DFT results

a free-standing (111) film of 6 cation layers cut from polar orthorhombic (Pca21) Hf0.5Zr0.5O2, polar axis c, Hf and Zr in alternate planes, with 1 × (OH⁻ added on the positive face and H⁺ added on the negative face), doped with 1 Si for Hf per 45 Å² cell, dopants in the outermost cation layer at the polarization's negative face
functional: PBEsol on r2SCAN+rVV10 geometries
remark: the same calculation in r2SCAN+rVV10 missed its lab check; includes a lasting rearrangement of the host
segregation energy E_seg with respect to the middle of the film (negative values favor segregation): -1.369 eV per Si